DFT results

When the band of the antisymmetric Ru-O stretch of O bonded to four Ru (the higher in wavenumber of 2 such; one mode per cell) at the reacting site after the step RuCp2 → Ru(C5H5)* + C5H5* on Ru(0001) with 0.25 ML of O in hcp hollows, (2×2) (cell area 1.0 nm²) is calculated with GGA-PBEsol (remark: the product may have lower forms), the mean length of the stretching bonds is 2.018 Å.
When the band of the antisymmetric N-C stretch of CH3 bonded to N (mixed with the rock of CH3 bonded to N; one mode per cell) at the reacting site before the step O-Hf(C5H5)(NMe2)(OH)* + H2O → O-Hf(C5H5)(OH)2* + HNMe2 (earlier: HfCp(NMe2)3 binds at O-H and loses NMe2 as HNMe2, then H2O replaces the grafted group's NMe2 with OH, releasing HNMe2) on hydroxylated α-cristobalite SiO$_{2}$(101) (single silanols, 4.9 OH/nm²) (cell area 1.6 nm²) is calculated with GGA-PBEsol, the mean length of the stretching bonds is 1.453 Å.